Calculated properties

At the r2SCAN+rVV10 level, GaN(10-10) with one OH on each top Ga and one H on each top N, after 1.0 OH per nm² are replaced by F (cell area 0.99 nm²) (remark: from a provisional projection) shows a mean F-Ga ICOHP (added F bonded to 1 Ga) of -6.71 eV and a mean F-Ga bond order ICOBI (added F bonded to 1 Ga) of 0.61.